With r²SCAN with semicore states, we obtain for an O atom (bonded to 1 In and 2 Ga at 1.84 to 2.28 Å) in amorphous InGaZnO4 of low density (4.75 g/cm³) (defect-free, quenched sample 2) (remark: such values missed their lab check; a learned potential made the glass) a ¹⁷O NMR quadrupolar coupling parameter C_Q of 4.50 MHz.